We ran rev-vdW-DF2 on MoO2Br2 adsorbed on Si-terminated Mo3Si(110) precovered with 14.8 H per nm² (1.35 nm² cell) (remark: the layer rearranges into a higher form than its reference, and a lower one may exist) and found that its smallest bond length between Mo of the adsorbate and Si of the surface is 2.38 Å, its shortest Mo-Mo bond length at the adsorbate/surface interface is 2.69 Å, its smallest bond length between Br of the adsorbate and Mo of the surface is 2.88 Å, its smallest bond length between O of the adsorbate and Si of the surface is 1.66 Å, its smallest bond length between O of the adsorbate and Mo of the surface is 2.23 Å and its longest Mo-Br bond length in the adsorbate is 2.73 Å.